Relaxed structures from a DFT study of CH3 adsorbed on Al/Ni-terminated NiAl(110) precovered with 3.2 PF3 per nm²

They can include metastable forms and reference structures, such as a clean host or a free molecule. Learned potentials proposed many of the starting structures, and made any amorphous part.

A slab (Al32CF9H3Ni32P3), relaxed in rev-vdW-DF2 with the first 32 atoms held:
80
Lattice="9.9787 0 0 -3.3262 9.408 0 0 0 22.5" pbc="T T F"
Ni 0 0 6
Al 2.495 0 6
Ni 4.989 0 6
Al 7.484 0 6
Al -0.832 2.352 6
Ni 1.663 2.352 6
Al 4.158 2.352 6
Ni 6.652 2.352 6
Ni -1.663 4.704 6
Al 0.832 4.704 6
Ni 3.326 4.704 6
Al 5.821 4.704 6
Al -2.495 7.056 6
Ni 0 7.056 6
Al 2.495 7.056 6
Ni 4.989 7.056 6
Al 0.832 1.176 8.037
Ni 3.326 1.176 8.037
Al 5.821 1.176 8.037
Ni 8.316 1.176 8.037
Ni 0 3.528 8.037
Al 2.495 3.528 8.037
Ni 4.989 3.528 8.037
Al 7.484 3.528 8.037
Al -0.832 5.88 8.037
Ni 1.663 5.88 8.037
Al 4.158 5.88 8.037
Ni 6.653 5.88 8.037
Ni -1.663 8.232 8.037
Al 0.832 8.232 8.037
Ni 3.326 8.232 8.037
Al 5.821 8.232 8.037
Ni 6.655 2.356 10.012
Al 0.842 4.688 10.032
Ni 3.333 4.687 10.038
Ni 0.016 7.04 10.021
Ni 6.654 9.399 10
Al 2.517 0.013 10.063
Ni 1.694 2.346 10.096
Al 4.16 2.32 10.071
Al -0.809 2.368 10.058
Ni -1.656 4.701 10.076
Al 5.849 4.731 10.069
Al 7.467 7.035 10.066
Al 2.504 7.052 10.106
Ni 4.986 7.063 10.086
Ni 1.665 9.397 10.121
Al 4.139 9.386 10.074
Ni 5.011 3.539 11.936
Ni -1.659 8.251 11.933
Ni 8.325 1.18 11.951
Ni 0.024 3.575 12.041
Ni 1.6 5.804 12.045
Al 0.775 1.159 12.084
Al 5.844 1.229 12.102
Al 2.551 3.516 12.119
Al 7.506 3.475 12.117
Al -0.87 5.935 12.055
Al 4.148 5.86 12.074
Al 0.819 8.171 12.099
Al 5.866 8.262 12.09
Ni 3.313 1.149 12.238
Ni 3.339 8.243 12.248
Ni 6.648 5.862 12.261
C 1.364 4.377 13.735
H 0.402 3.936 14.084
H 1.378 5.428 14.101
P 3.118 1.031 14.302
H 2.149 3.872 14.333
P 6.724 5.722 14.335
P 3.461 8.399 14.314
F 1.685 1.264 14.97
F 7.548 4.541 15.022
F 4.875 8.369 15.041
F 6.257 0.294 15.056
F 0.131 9.104 15.093
F 3.906 2.03 15.248
F 5.391 5.515 15.173
F 7.339 6.891 15.207
F 2.744 7.34 15.253

A slab (Al32CF9H3Ni32P3), relaxed in rev-vdW-DF2 with the first 32 atoms held:
80
Lattice="9.9787 0 0 -3.3262 9.408 0 0 0 22.5" pbc="T T F"
Ni 0 0 6
Al 2.495 0 6
Ni 4.989 0 6
Al 7.484 0 6
Al -0.832 2.352 6
Ni 1.663 2.352 6
Al 4.158 2.352 6
Ni 6.652 2.352 6
Ni -1.663 4.704 6
Al 0.832 4.704 6
Ni 3.326 4.704 6
Al 5.821 4.704 6
Al -2.495 7.056 6
Ni 0 7.056 6
Al 2.495 7.056 6
Ni 4.989 7.056 6
Al 0.832 1.176 8.037
Ni 3.326 1.176 8.037
Al 5.821 1.176 8.037
Ni 8.316 1.176 8.037
Ni 0 3.528 8.037
Al 2.495 3.528 8.037
Ni 4.989 3.528 8.037
Al 7.484 3.528 8.037
Al -0.832 5.88 8.037
Ni 1.663 5.88 8.037
Al 4.158 5.88 8.037
Ni 6.653 5.88 8.037
Ni -1.663 8.232 8.037
Al 0.832 8.232 8.037
Ni 3.326 8.232 8.037
Al 5.821 8.232 8.037
Al -0.819 2.341 10.033
Ni 1.671 2.329 10.039
Ni 3.329 4.703 10.039
Ni 8.317 4.69 10.021
Ni 4.984 7.058 10.035
Ni 5.007 0.003 10.05
Ni 6.671 2.343 10.065
Al 4.186 2.378 10.074
Al 0.823 4.68 10.062
Al 5.801 4.687 10.07
Al -2.476 7.068 10.066
Ni -0.01 7.051 10.064
Al 2.507 7.076 10.085
Ni -3.302 9.406 10.08
Al -0.825 9.378 10.07
Al 4.168 9.404 10.11
Ni 3.346 1.183 11.934
Ni 6.652 5.901 11.934
Ni 8.36 1.266 12.041
Ni 1.654 5.857 11.95
Al 0.886 1.164 12.115
Al 5.833 1.167 12.098
Ni -0.045 3.481 12.056
Al 2.471 3.535 12.094
Al 7.443 3.592 12.064
Al -0.815 5.825 12.118
Al 4.157 5.87 12.086
Al 0.835 8.225 12.089
Al 5.808 8.217 12.067
Ni -1.659 8.207 12.247
Ni 4.975 3.521 12.277
Ni 3.331 8.23 12.293
C -0.333 1.982 13.733
H 8.68 1.569 14.099
H -0.288 3.036 14.088
H 0.444 1.46 14.324
P -1.687 8.109 14.32
P 4.95 3.466 14.354
P 3.273 8.137 14.367
F 5.454 2.162 15.114
F 3.804 6.846 15.124
F -1.035 6.891 15.102
F 6.895 8.091 15.084
F 1.886 8.241 15.133
F 3.587 3.627 15.152
F 5.797 4.505 15.196
F 4.053 9.201 15.246
F -1.03 9.266 15.186

A slab (Al32CF9H3Ni32P3), relaxed in rev-vdW-DF2 with the first 32 atoms held:
80
Lattice="9.9787 0 0 -3.3262 9.408 0 0 0 22.5" pbc="T T F"
Ni 0 0 6
Al 2.495 0 6
Ni 4.989 0 6
Al 7.484 0 6
Al -0.832 2.352 6
Ni 1.663 2.352 6
Al 4.158 2.352 6
Ni 6.652 2.352 6
Ni -1.663 4.704 6
Al 0.832 4.704 6
Ni 3.326 4.704 6
Al 5.821 4.704 6
Al -2.495 7.056 6
Ni 0 7.056 6
Al 2.495 7.056 6
Ni 4.989 7.056 6
Al 0.832 1.176 8.037
Ni 3.326 1.176 8.037
Al 5.821 1.176 8.037
Ni 8.316 1.176 8.037
Ni 0 3.528 8.037
Al 2.495 3.528 8.037
Ni 4.989 3.528 8.037
Al 7.484 3.528 8.037
Al -0.832 5.88 8.037
Ni 1.663 5.88 8.037
Al 4.158 5.88 8.037
Ni 6.653 5.88 8.037
Ni -1.663 8.232 8.037
Al 0.832 8.232 8.037
Ni 3.326 8.232 8.037
Al 5.821 8.232 8.037
Ni 6.654 2.338 10.021
Ni 1.666 2.351 10.04
Ni 3.321 4.706 10.034
Ni -3.318 9.384 10.039
Al 4.171 9.398 10.033
Al 2.523 0.026 10.074
Al 4.138 2.335 10.07
Al 9.139 2.328 10.062
Al 0.844 4.724 10.085
Al 5.839 4.716 10.067
Ni 8.305 4.699 10.064
Al 7.49 7.026 10.07
Ni 0.018 7.059 10.051
Al 2.505 7.051 10.11
Ni 5.014 7.054 10.08
Ni 1.682 9.399 10.066
Ni 4.988 3.549 11.934
Ni -1.643 8.238 11.933
Ni -0.009 3.505 11.95
Ni 3.37 8.32 12.04
Ni 8.271 1.128 12.056
Al 0.808 1.184 12.095
Al 5.781 1.241 12.064
Al 2.494 3.519 12.087
Al 7.5 3.473 12.118
Al -0.829 5.873 12.088
Al 4.145 5.865 12.067
Al 0.844 8.224 12.097
Al 5.876 8.22 12.115
Ni 6.656 5.855 12.247
Ni 3.312 1.17 12.276
Ni 1.667 5.88 12.292
C 4.656 9.037 13.732
H 8.023 0.681 14.093
H 3.69 8.619 14.093
P 6.626 5.755 14.32
H 5.433 8.514 14.324
P 3.289 1.111 14.353
P 1.6 5.788 14.366
F 2.096 4.484 15.125
F 7.293 4.545 15.102
F 5.229 5.718 15.083
F 0.214 5.928 15.129
F 0.501 9.226 15.111
F 1.921 1.233 15.15
F 4.107 2.171 15.197
F 2.404 6.833 15.248
F 7.267 6.92 15.188

A slab (Al32CF9H3Ni32P3), relaxed in rev-vdW-DF2 with the first 32 atoms held:
80
Lattice="9.9787 0 0 -3.3262 9.408 0 0 0 22.5" pbc="T T F"
Ni 0 0 6
Al 2.495 0 6
Ni 4.989 0 6
Al 7.484 0 6
Al -0.832 2.352 6
Ni 1.663 2.352 6
Al 4.158 2.352 6
Ni 6.652 2.352 6
Ni -1.663 4.704 6
Al 0.832 4.704 6
Ni 3.326 4.704 6
Al 5.821 4.704 6
Al -2.495 7.056 6
Ni 0 7.056 6
Al 2.495 7.056 6
Ni 4.989 7.056 6
Al 0.832 1.176 8.037
Ni 3.326 1.176 8.037
Al 5.821 1.176 8.037
Ni 8.316 1.176 8.037
Ni 0 3.528 8.037
Al 2.495 3.528 8.037
Ni 4.989 3.528 8.037
Al 7.484 3.528 8.037
Al -0.832 5.88 8.037
Ni 1.663 5.88 8.037
Al 4.158 5.88 8.037
Ni 6.653 5.88 8.037
Ni -1.663 8.232 8.037
Al 0.832 8.232 8.037
Ni 3.326 8.232 8.037
Al 5.821 8.232 8.037
Al -0.818 2.342 10.033
Ni 1.672 2.329 10.04
Ni 3.329 4.703 10.04
Ni 8.317 4.69 10.02
Ni 4.984 7.058 10.033
Ni 5.007 0.003 10.052
Ni 6.672 2.344 10.065
Al 4.186 2.378 10.074
Al 0.823 4.68 10.062
Al 5.801 4.687 10.07
Al -2.477 7.068 10.067
Ni -0.012 7.051 10.063
Al 2.507 7.076 10.085
Ni -3.303 9.406 10.081
Al -0.826 9.378 10.071
Al 4.167 9.404 10.11
Ni 3.346 1.184 11.934
Ni 6.65 5.902 11.934
Ni 8.36 1.267 12.039
Ni 1.653 5.858 11.95
Al 0.886 1.164 12.116
Al 5.832 1.171 12.097
Ni -0.044 3.481 12.056
Al 2.471 3.537 12.095
Al 7.443 3.593 12.063
Al -0.816 5.825 12.117
Al 4.155 5.874 12.087
Al 0.831 8.225 12.088
Al 5.804 8.218 12.068
Ni -1.663 8.206 12.248
Ni 4.974 3.525 12.277
Ni 3.325 8.233 12.292
C -0.332 1.984 13.733
H 8.682 1.57 14.099
H -0.287 3.037 14.089
H 0.447 1.461 14.323
P -1.691 8.098 14.32
P 4.958 3.474 14.354
P 3.25 8.149 14.366
F 5.534 2.2 15.115
F 3.712 6.836 15.129
F -1.011 6.893 15.097
F 6.891 8.043 15.084
F 1.866 8.324 15.126
F 3.591 3.565 15.156
F 5.753 4.558 15.191
F 4.077 9.178 15.246
F -1.061 9.266 15.192

A slab (Al32F9Ni32P3), relaxed in rev-vdW-DF2 with the first 32 atoms held:
76
Lattice="9.9787 0 0 -3.3262 9.408 0 0 0 22.5" pbc="T T F"
Ni 0 0 6
Al 2.495 0 6
Ni 4.989 0 6
Al 7.484 0 6
Al -0.832 2.352 6
Ni 1.663 2.352 6
Al 4.158 2.352 6
Ni 6.652 2.352 6
Ni -1.663 4.704 6
Al 0.832 4.704 6
Ni 3.326 4.704 6
Al 5.821 4.704 6
Al -2.495 7.056 6
Ni 0 7.056 6
Al 2.495 7.056 6
Ni 4.989 7.056 6
Al 0.832 1.176 8.037
Ni 3.326 1.176 8.037
Al 5.821 1.176 8.037
Ni 8.316 1.176 8.037
Ni 0 3.528 8.037
Al 2.495 3.528 8.037
Ni 4.989 3.528 8.037
Al 7.484 3.528 8.037
Al -0.832 5.88 8.037
Ni 1.663 5.88 8.037
Al 4.158 5.88 8.037
Ni 6.653 5.88 8.037
Ni -1.663 8.232 8.037
Al 0.832 8.232 8.037
Ni 3.326 8.232 8.037
Al 5.821 8.232 8.037
Ni 1.675 2.341 10.021
Al -0.829 2.354 10.035
Al 0.829 4.699 10.036
Ni 8.303 4.71 10.021
Ni 4.984 7.059 10.049
Ni 1.669 9.403 10.049
Al 4.174 2.371 10.08
Ni 6.646 2.363 10.057
Ni 3.332 4.691 10.056
Al 5.808 4.685 10.083
Al -2.481 7.077 10.08
Ni -0.012 7.057 10.057
Al 2.505 7.069 10.081
Ni -3.312 9.405 10.057
Al -0.844 9.388 10.083
Al 4.15 9.396 10.08
Ni 3.333 1.18 11.946
Ni 6.657 5.886 11.945
Ni 8.341 1.209 11.953
Ni -0.001 3.523 11.974
Ni 1.645 5.851 11.953
Al 0.827 1.212 12.143
Al 5.832 1.174 12.086
Al 2.449 3.52 12.135
Al 7.523 3.534 12.142
Al -0.821 5.832 12.134
Al 4.156 5.87 12.087
Al 0.827 8.225 12.087
Al 5.819 8.24 12.085
Ni 4.988 3.526 12.257
Ni -1.661 8.227 12.257
Ni 3.328 8.23 12.261
P 4.96 3.481 14.339
P -1.693 8.178 14.339
P 3.299 8.185 14.343
F 5.341 2.143 15.102
F 3.614 3.769 15.125
F 3.859 6.915 15.113
F -0.979 6.997 15.12
F 6.896 8.095 15.102
F 1.916 8.279 15.115
F 5.89 4.451 15.172
F 4.069 9.28 15.179
F -1.082 9.372 15.176
